First-principles data

SCAN run on monoclinic cesium tetrafluoroarsenate(III) (CsAsF₄) (C2) (remark: doubtful: it includes the strain energy of another functional's geometry) finished: enthalpy of formation = -2.59 eV per atom
DFT-HSE06 run on hexagonal intermetallic LaHgPb (P6₃mc) finished: enthalpy of formation = -0.58 eV per atom
DFT-PBEsol run on HfTaSi3C5 (Cm) finished: enthalpy of formation = -0.02 eV per atom
optB88-vdW run on NbMoWPt2Si6 (P1), P1 order with 0% unlike pairs (remark: doubtful: it includes the strain energy of another functional's geometry) finished: enthalpy of formation = -0.15 eV per atom
DFT-PBEsol run on monoclinic intermetallic CaMg₃Hf₄Co₆ (Pm) finished: enthalpy of formation = 0.01 eV per atom
DFT-HSE06 run on orthorhombic Ge₄Na₂O₉ (Pca2₁) finished: enthalpy of formation = -1.74 eV per atom
DFT-PBEsol run on Ti3SiO (Cmcm) finished: enthalpy of formation = -1.59 eV per atom
DFT-PBEsol run on tetragonal magnesium lead zinc telluride MgPb₂ZnTe₄ (I4̄) finished: enthalpy of formation = -0.32 eV per atom
SG4 run on tetragonal intermetallic Ir₆InAl (P4/mmm) finished: enthalpy of formation = -0.08 eV per atom
PET-MAD-S 1.6 (machine-learned potential) run on Ta3MoC4 (Pm-3m) finished: enthalpy of formation = -0.52 eV per atom
DFT-PBEsol run on hexagonal intermetallic La₃CoGa₅ (P6̄2m) finished: enthalpy of formation = -0.56 eV per atom
PET-OMAD-S (machine-learned potential) run on trigonal beryllium mercury sulfide BeHg₄S₅ (P3m1) finished: enthalpy of formation = -0.28 eV per atom
DFT-r2SCAN run on tetragonal Pb₅S₂SeTe₂ (I4mm) finished: enthalpy of formation = -0.56 eV per atom
DFT-HSE06 run on monoclinic gold indium fluoride Au₅InF₈ (C2/m) finished: enthalpy of formation = -1.12 eV per atom
vdW-DF-C09 run on tetragonal intermetallic MgHfNbAg (P4mm) (remark: doubtful: it includes the strain energy of another functional's geometry) finished: enthalpy of formation = 0.03 eV per atom
DFT-PBEsol run on orthorhombic intermetallic Ti₃Pb (Cmcm) finished: enthalpy of formation = -0.12 eV per atom